Simulation summary

crystal  symmetry  system  method  remark  surface energy [J/m2]
rhombohedral AlCu(10-10) surface  R-3m, No. 166  4.0 Å thin film  MACE-MPA-0 (machine-learned potential)  -  1.06
monoclinic CoGe  C2/m  (110) surface, 3.6 Å film  r2SCAN  doubtful: it includes the strain energy of another functional's geometry  1.57
NbCo2SbS2  Pmn21  (100) surface, 3.6 Å film  PBEsol  -  0.90
Ge2SeTe  Cm  (010) surface, 10.1 Å film  r2SCAN  -  0.33